Computed values

Calculations on double perovskite Ca2InNbO6 (at 300 K) with r2SCAN yield a median phonon mean free path for heat conduction of 37 nm, a κ-weighted median phonon speed of 3.5 km/s and a median τ_ph (heat carriers) of 7.2 ps.